Crystal	Symmetry	Case	Functional	Result
TaNbP2	Pc	(010) surface, 4.7 Å film	PBEsol	γ_surf 2.33 J/m2
hafnium nitride (HfN)	P63/mmc	-	PBE	density of electronic states g(E) within roughly 0.4 eV on either side of the Fermi level 0.235 states/eV per atom